TaTi2Sn2Se10 [C2/m], sheet, 1 layer
functional: rVV10
heat of formation: -0.57 eV per atom

Hf₂ZrS₄Se₂, neutral selenium vacancy (next to 1 Hf and 2 Zr) in a sheet, supercell of 27 atoms
functional: hybrid DFT (HSE06)
remark: doubtful
total magnetic moment per cell: 2 μB

NbMoS₂Se₂ [C2/m, no. 12], 2D form, thickness 1 layer
functional: MS1
density of states within about 0.2 eV of the Fermi energy: 0.490 states/eV per atom

RhPt, (10-11) film, about 9 Å thick ({533} on the underlying cubic axes), with Ag for the outermost Pt
functional: mBEEF
density of states within about 0.2 eV of the Fermi energy: 1.403 states/eV per atom

ZrSnS₂Te₂, phosphorus substituting for sulfur (next to 2 Sn and 1 Zr) in a sheet, 1 out of 12
functional: DFT (r2SCAN)
theoretical ε(lowest unoccupied) − ε(highest occupied): 0.000 eV

In₂BiTe(001) [Cmcm, no. 63], 6.1 Å thick film
functional: DFT (r2SCAN)
electron work function: 4.60 eV

NbSn₂S₆ [C2/m, no. 12]
functional: r2SCAN+D3(BJ)
volume: 22.2 Å3/atom

Hg₂ZnSeTe₂(010) [Cm, no. 8], 6.6 Å thick film
functional: DFT (PBEsol)
ionization energy: 5.17 eV

Au₂Zn₂In [I4/mmm, no. 139]
functional: DFT (r2SCAN)
lattice parameter a: 3.734 Å
c: 13.17 Å

LaFI₂ [P6₃/mmc, no. 194], 2D form, thickness 1 layer
functional: rev-vdW-DF2
electron affinity: 3.96 eV

MgLa₂Cu₂ [P4/mbm, no. 127]
functional: optPBE-vdW
density of states within about 0.2 eV of the Fermi energy: 0.941 states/eV per atom

SrNi₂P₂(100) [I4/mmm, no. 139], 7.8 Å thick film
functional: DFT (PBEsol)
surface energy per unit area: 1.03 J/m^2

ScCuAgAl₃ [P6₃/mmc, no. 194]
functional: hybrid DFT (HSE06)
density of states within about 0.4 eV of the Fermi energy: 0.209 states/eV per atom

TiHf8 [P6/mmm]
functional: hybrid DFT (HSE06)
theoretical E_gap: 0.00 eV

Zr₄CoPt(100) [I422, no. 97], 6.5 Å thick film
functional: DFT (r2SCAN)
surface energy per unit area: 1.91 J/m^2

RhCoCuAl₃ [Amm2, no. 38]
functional: PBEsol+DMFT
max. long-lived d moment (PM state): 0.304 μB
highest instantaneous on-site magnetic moment of the d electrons: 1.343 μB
quasi-particle mass in units of the bare band mass: 1.347